DFT results

| formula | system | theory | remark | result |
|---|---|---|---|---|
| amorphous Ga-Zn mixed oxide with a molar Ga-to-Zn ratio of 1:2 | Zn atom (bonded to 4 O; 2.52 Å from the defect) at an O vacancy holding two H (charge +2; as one H on metal and a hydroxyl; the missing O was bonded to 1 Ga and 3 Zn; nearest metals Ga at 1.7 Å, Zn at 2.1 Å, Zn at 2.3 Å, Zn at 2.9 Å and Ga at 3.4 Å) | DFT (r2SCAN) | such values missed their lab check; a learned potential made the glass | nuclear quadrupole coupling constant C_Q of ⁶⁷Zn 17.8 MHz; electric field gradient asymmetry parameter 0.75 |
| amorphous In-Zn mixed oxide with a molar In-to-Zn ratio of 1:1 | Zn atom (bonded to 4 O at 1.90 to 2.03 Å) (the higher in coupling of 2 such), non-defective cell, melt-quench realization 5 | DFT (r2SCAN) | such values missed their lab check; a learned potential made the glass | nuclear quadrupole coupling constant C_Q of ⁶⁷Zn 23.4 MHz; electric field gradient asymmetry parameter 0.68 |
| amorphous In-Zn oxide (In:Zn = 1:5) | Zn atom (bonded to 3 O; to 4 O without the defect; 2.43 Å from the defect) at interstitial H (charge -1; as a hydroxyl; nearest metals Zn at 2.4 Å, Zn at 2.4 Å, Zn at 2.4 Å, Zn at 2.6 Å and Zn at 2.7 Å) | HSE06 on r2SCAN geometries | such values missed their lab check; a learned potential made the glass; metals trap two of the electrons, and in HSE06 such forms are almost never as stable as charge +1; includes a lasting rearrangement of the glass | nuclear quadrupole coupling constant C_Q of ⁶⁷Zn 24.6 MHz |
| amorphous InGaZnO4 with a low mass density of 5.53 g cm⁻³ | Zn atom (bonded to 4 O; to 5 O without the defect; 3.13 Å from the defect) at an O vacancy holding one H (charge -1; as H on metal; the missing O was bonded to 3 In and 1 Zn; nearest metals Zn at 2.1 Å, In at 2.3 Å, In at 2.5 Å, In at 2.5 Å and In at 2.8 Å) | DFT (r2SCAN) | such values missed their lab check; a learned potential made the glass; it may ionize in a larger cell; metals trap two of the electrons, and in HSE06 such forms are almost never as stable as charge +1 | nuclear quadrupole coupling constant C_Q of ⁶⁷Zn -16.4 MHz; electric field gradient asymmetry parameter 0.53 |
| amorphous In-Zn oxide (In:Zn = 1:2) | Zn atom (bonded to 3 O and 1 H; to 4 O without the defect; 1.94 Å from the defect) at an O vacancy holding one H (charge -1; as H on metal; the missing O was bonded to 4 Zn; nearest metals Zn at 1.7 Å, Zn at 1.7 Å, Zn at 1.9 Å, Zn at 2.3 Å and Zn at 3.2 Å) | DFT (r2SCAN) | such values missed their lab check; a learned potential made the glass; it may ionize in a larger cell; metals trap two of the electrons, and in HSE06 such forms are almost never as stable as charge +1 | nuclear quadrupole coupling constant C_Q of ⁶⁷Zn -19.8 MHz; electric field gradient asymmetry parameter 0.74 |
| amorphous In-Zn mixed oxide with a molar In-to-Zn ratio of 1:3 | Zn atom (bonded to 4 O; 2.64 Å from the defect) at an O vacancy holding one H (charge -1; as H on metal; the missing O was bonded to 2 In and 1 Zn; nearest metals Zn at 1.9 Å, In at 2.1 Å, In at 2.2 Å, Zn at 2.6 Å and Zn at 2.9 Å) | LAK on r2SCAN geometries | such values missed their lab check; a learned potential made the glass; it may ionize in a larger cell; metals trap two of the electrons, and in HSE06 such forms are almost never as stable as charge +1 | nuclear quadrupole coupling constant C_Q of ⁶⁷Zn 18.6 MHz |
| amorphous oxide with a metal composition of In:Ga:Zn = 2:1:3 | Zn atom (bonded to 4 O; 3.68 Å from the defect) at an O vacancy (charge +2; the missing O was bonded to 2 Ga and 2 Zn; nearest metals Ga at 2.1 Å, Zn at 2.2 Å, Zn at 2.4 Å, Ga at 2.4 Å and Zn at 3.2 Å) | DFT (r2SCAN) | such values missed their lab check; a learned potential made the glass | nuclear quadrupole coupling constant C_Q of ⁶⁷Zn 16.3 MHz; electric field gradient asymmetry parameter 0.35 |
| amorphous Ga-Zn oxide (Ga:Zn = 1:5) | Zn atom (bonded to 4 O; 3.41 Å from the defect) at interstitial H (charge +1; as a hydroxyl; nearest metals Zn at 2.5 Å, Ga at 2.5 Å, Zn at 2.5 Å, Zn at 2.6 Å and Zn at 2.7 Å) | DFT (r2SCAN) | such values missed their lab check; a learned potential made the glass | nuclear quadrupole coupling constant C_Q of ⁶⁷Zn 49.4 MHz; electric field gradient asymmetry parameter 0.43 |
| amorphous oxide with a metal composition of In:Ga:Zn = 1:3:6 | Zn atom (bonded to 4 O; to 5 O without the defect; 3.91 Å from the defect) at two interstitial H from a split H2 (charge 0; as one H on metal and a hydroxyl; the metals nearest to either H are Zn at 1.7 Å, Zn at 1.8 Å, Ga at 2.3 Å, Zn at 2.5 Å and In at 2.7 Å) | HSE06 on r2SCAN geometries | such values missed their lab check; a learned potential made the glass | nuclear quadrupole coupling constant C_Q of ⁶⁷Zn 47.6 MHz |
| amorphous oxide with a metal composition of In:Ga:Zn = 5:1:6 | Zn atom (bonded to 4 O; to 5 O without the defect; 3.08 Å from the defect) at an O vacancy holding two H (charge +2; as one H on metal and a hydroxyl; the missing O was bonded to 4 Zn; nearest metals Zn at 1.9 Å, Zn at 1.9 Å, Zn at 2.0 Å, Zn at 2.0 Å and Ga at 3.6 Å) | DFT (r2SCAN) | such values missed their lab check; a learned potential made the glass | nuclear quadrupole coupling constant C_Q of ⁶⁷Zn 32.7 MHz; electric field gradient asymmetry parameter 0.63 |
| amorphous In-Ga-Zn oxide (In:Ga:Zn = 1:1:2) | Zn atom (bonded to 6 O; to 5 O without the defect; 2.54 Å from the defect) at interstitial H (charge -1; as a hydroxyl; nearest metals Zn at 2.5 Å, Zn at 2.5 Å, Zn at 2.7 Å, Ga at 2.8 Å and In at 3.1 Å) | HSE06 on r2SCAN geometries | such values missed their lab check; a learned potential made the glass; it may ionize in a larger cell; metals trap two of the electrons, and in HSE06 such forms are almost never as stable as charge +1; includes a lasting rearrangement of the glass | nuclear quadrupole coupling constant C_Q of ⁶⁷Zn -14.4 MHz |
| amorphous Ga-Zn mixed oxide with a molar Ga-to-Zn ratio of 1:1 | Zn atom (bonded to 4 O; 3.51 Å from the defect) at an O vacancy with one H 2.8 Å away (charge -1; as H on metal; the missing O was bonded to 2 Ga and 1 Zn; the metals nearest to the vacant site are Ga at 1.5 Å, Zn at 1.9 Å, Ga at 2.1 Å, Zn at 3.3 Å and Ga at 3.4 Å) | LAK on r2SCAN geometries | such values missed their lab check; a learned potential made the glass; metals trap two of the electrons | nuclear quadrupole coupling constant C_Q of ⁶⁷Zn -23.3 MHz |